Calculated properties

With r2SCAN+rVV10, we obtain for the reaction Hf(NEtMe)4 → Hf(NEtMe)3* + NEtMe* (Hf(NEtMe)4 = tetrakis(ethylmethylamido)hafnium) at a full inhibitor layer of butylphosphonic acid (bound by BuPO3H2 → PC4H10O3* + ½ H2; 5.7 per nm²) on bare Ru(0001) surface (supercell area of 1.57 nm²) (remark: not checked against measurements; a surface atom is drawn up, over an unknown barrier; the reference layer relaxed to a lower form; the top may be a constrained point on the way into the layer) an energy of the transition state with respect to the separated reactants of 6.78 eV and an inhibitor-induced shift in transition-state energy (inhibited minus uninhibited surface, each at its best site) of 9.87 eV.

Calculations on the reaction O-[C6H11]* + MoCl5 → O-MoCl4* + [C6H11]Cl at a full inhibitor layer of 3-hexyne (bound by hexyne + H* → C6H11*; 2.7 per nm²), less one molecule per cell, on amorphous TiO2 surface with an OH density of 4.1 nm⁻² (supercell area of 1.46 nm²) with HSE06-D3(BJ)//r2SCAN+rVV10 (remark: not checked against measurements; an unconfirmed saddle; one patch of a glass that a learned potential made) yield an energy of the transition state with respect to the separated reactants of 0.04 eV and a surface reaction barrier starting from the adsorbed state of 1.48 eV.